r2SCAN run on Zr2TiPd4Sb4 [I-42m] finished: ab-plane effective electron mass = 0.90 mₑ, me* along c = 0.79 mₑ
r2SCAN run on orthorhombic Au₃Ba₂Zn₅ [Ibam, No. 72] finished: density of states at the Fermi level = 0.49 per eV per atom
r2SCAN+rVV10 run on monoclinic C₇H₁₁ClN₂OS [C2, No. 5] finished: size of the S NMR quadrupolar coupling CQ = 39.5 MHz, maximum sulfur nuclear quadrupole resonance (NQR) frequency = 21.9 MHz, EFG tensor eigenvalue Vzz for Cl = 2.05 ×10²¹ V/m², (Vxx − Vyy)/Vzz at the Cl site = 0.15, size of the Cl NMR quadrupolar coupling CQ = 4.05 MHz, maximum chlorine nuclear quadrupole resonance (NQR) frequency = 2.03 MHz
r2SCAN run on tetragonal Ag₃La₄Ni [P4/mmm, No. 123] finished: spectral extent of optical hyperbolicity = 0.00 eV, mean imaginary part of the interband dielectric function from 800 to 2500 nm = 23